compound; space group; theory; D_calc [g/cm^3]; signed distance to the hull of all other phases (positive above) [meV/atom]; experimental value
trigonal Al₂CdTe₄; P-3m1; rev-vdW-DF2; 5.02; 95; Al2CdTe4 (tetragonal): density = 5.1 g/cm³